When NiAs-type CuSn (P63/mmc, hexagonal) (+0.5% uniaxial deformation along [0001]) is calculated with LAK, the density of states N(E) averaged over approximately EF ± 0.2 eV is 0.288 states/eV per atom and the Fermi-surface average of vF is 11.77 10⁵ m/s.

When MoZrSeTe3 (P3m1, trigonal) is calculated with rSCAN (remark: doubtful: it includes the strain energy of another functional's geometry), the enthalpy of formation is -0.71 eV/atom.

We ran GGA-PBE on ordered AlAs0.5Sb0.5 (P-4m2, tetragonal) (remark: doubtful) and found that its static relative permittivity is 12.9.

We ran MACE-MPA-0 (machine-learned potential) on SnNbBa2O6 (I4/m, tetragonal) and found that its average volume per atom is 14.9 Å³/atom.

When PtAgCu4 (Pm) (+1% biaxial strain in the (001) plane) is calculated with GGA-PBEsol, the a is 4.469 Å, the lattice constant b is 2.765 Å, the unit cell dimension c is 6.363 Å, the calculated density is 11.81 g cm⁻³, the mean distance to the closest neighbouring atom is 2.550 Å and the shortest Pt–neighbor distance in the first coordination shell is 2.594 Å.

When Li2CoMn3O8 (R3m) (+1% biaxial strain in the (0001) plane) is calculated with BLYP+U, the magnetic moment is 0.43 Bohr magnetons per atom.

When ZrPbO3 (Amm2, orthorhombic) ((001) biaxial strain, ε = -0.8%) is calculated with WC, the theoretical minimum direct band gap is 2.819 eV.

When FeMnBa2O6 (P4/mmm, tetragonal) is calculated with GGA-PBEsol, the enthalpy of formation is -2.11 eV/atom.

We ran SevenNet-0 (machine-learned potential) on W6C5 (C2/m, monoclinic) (+1% uniaxial deformation along [100]) and found that its energy relative to the unstrained structure is 0.265 meV per atom and its uniaxial normal stress (compression negative) is 0.751 GPa.

We ran rev-vdW-DF2 on TaMoTe4 (P-6m2) (+2.4% biaxial strain in the (0001) plane) and found that its a is 3.692 Å, its unit cell dimension c is 13.68 Å, its calculated density is 8.093 g cm⁻³, its mean distance to the closest neighbouring atom is 2.784 Å, its shortest Ta–neighbor distance in the first coordination shell is 2.806 Å and its longest Ta–X distance (X = first-shell neighbor) is 2.806 Å.

When HfZrO4 (C2/m) is calculated with HSE06@PBE, the theoretical E_gap is 5.47 eV.

We ran GGA-PBEsol on a 2D sheet of NiOCl (using the CrOCl cell parameters) and found that its electron work function is 5.88 eV.